Calculations on the etch step (*Ge)(*GeH)2GeH + HCl(g) → (*GeH)2GeHCl + *GeH (HCl breaking the Ge-Ge back bond) on H-terminated Ge(110) (one H per surface Ge atom) (1.36 nm² surface cell) with r²SCAN+rVV10 (remark: not checked against measurements) yield an adsorption energy before reaction (negative if bound) of -0.14 eV and a reaction energy (from the separated reactants to the product) of -0.06 eV.